DFT results

## Al4Cu2Ni (#160), Ni(Al)^{0} (site 3 of 4), periodic cell with 28 atoms
RPBE results
near-Fermi-level density of states (DOS, window half-width ≈ 0.4 eV): 0.463 states/eV per atom

## Ga2AlTiO6 (#146)
r2SCAN results
near-Fermi-level density of states (DOS, window half-width ≈ 0.4 eV): 0.271 states/eV per atom
spin polarisation of the electronic states near the Fermi level: 99.32 %
maximum local spin moment: 0.899 μ_B

## Ta4C3 (R3m), Cl substituting for C (site 1 of 3), 1 in 12
LDA results
near-Fermi-level density of states (DOS, window half-width ≈ 0.4 eV): 0.399 states/eV per atom

## PbSiGe2 (#160)
WC results
near-Fermi-level density of states (DOS, window half-width ≈ 0.4 eV): 0.186 states/eV per atom

## BaAlSi (P-6m2), La substituting for Ba, 1 in 8
optB88-vdW results
near-Fermi-level density of states (DOS, window half-width ≈ 0.4 eV): 0.483 states/eV per atom

## full-Heusler FeCo2Si
PBE results
remark: doubtful
near-Fermi-level density of states (DOS, window half-width ≈ 0.4 eV): 0.720 states/eV per atom
spin polarisation of the electronic states near the Fermi level: -45.06 %

## AlB2-type TaB2 (P6/mmm), Pb substituting for Ta, 1 in 8
PBEsol results
near-Fermi-level density of states (DOS, window half-width ≈ 0.4 eV): 0.349 states/eV per atom

## MoHfN2 (#174)
PBEsol results
near-Fermi-level density of states (DOS, window half-width ≈ 0.4 eV): 0.193 states/eV per atom

## NbZrN2 (#187)
rSCAN results
near-Fermi-level density of states (DOS, window half-width ≈ 0.4 eV): 0.374 states/eV per atom

## Ti4CN3 (#47)
PBEsol results
near-Fermi-level density of states (DOS, window half-width ≈ 0.4 eV): 0.367 states/eV per atom

## Zn3BN3 (#123)
PBEsol results
near-Fermi-level density of states (DOS, window half-width ≈ 0.4 eV): 0.052 states/eV per atom

## SrBa2Si6 (#2), Rb(Ba), 1 of 8 replaced
PBEsol results
near-Fermi-level density of states (DOS, window half-width ≈ 0.4 eV): 0.324 states/eV per atom

## Be2CaGe2 (#129), Ge(Be)^{0} (5-fold site), periodic cell with 30 atoms
LDA results
near-Fermi-level density of states (DOS, window half-width ≈ 0.4 eV): 0.163 states/eV per atom

## Ge2SbGaTe5 (#156)
vdW-DF-cx results
near-Fermi-level density of states (DOS, window half-width ≈ 0.4 eV): 0.327 states/eV per atom

## TaMo3S8 (Pmm2), Br substituting for S (site 1 of 4), 1 in 16
rev-vdW-DF2 results
remark: doubtful
near-Fermi-level density of states (DOS, window half-width ≈ 0.4 eV): 0.140 states/eV per atom

## ReMoO6 (P4mm), Nb substituting for Mo, 1 in 4
PBE results
near-Fermi-level density of states (DOS, window half-width ≈ 0.4 eV): 0.166 states/eV per atom

## tetratantalum hafnium pentacarbide (#166), O(C) (site 1 of 3), 1 of 20 replaced
r²SCAN+SOC results
near-Fermi-level density of states (DOS, window half-width ≈ 0.4 eV): 0.271 states/eV per atom

## Ag11CuSn4 (Pmm2), Ge substituting for Sn (site 1 of 4), 25% Ge
r²SCAN+D3(BJ) results
near-Fermi-level density of states (DOS, window half-width ≈ 0.4 eV): 0.233 states/eV per atom

## rock-salt HfN (Fm-3m)
AM05 results
near-Fermi-level density of states (DOS, window half-width ≈ 0.4 eV): 0.276 states/eV per atom

## Z phase (CrNbN), Bi(Nb), with 25% bismuth
LDA (VWN) results
near-Fermi-level density of states (DOS, window half-width ≈ 0.4 eV): 0.521 states/eV per atom

## Ti2HfCN2 (I4/mmm)
r2SCAN results
near-Fermi-level density of states (DOS, window half-width ≈ 0.4 eV): 0.355 states/eV per atom

## ReMoS4 (#59)
PBE results
near-Fermi-level density of states (DOS, window half-width ≈ 0.4 eV): 0.408 states/eV per atom

## MoSi (#198), Bi(Si), with 12.5% bismuth
r2SCAN results
near-Fermi-level density of states (DOS, window half-width ≈ 0.4 eV): 0.568 states/eV per atom

## Hf3VN4 (R-3m), Zr substituting for Hf (site 1 of 2), 8.33% Zr
RPBE results
remark: doubtful: the cells may differ in a second way, such as a distortion that only some of them made, so their differences needn't come from the stated change
near-Fermi-level density of states (DOS, window half-width ≈ 0.4 eV): 0.381 states/eV per atom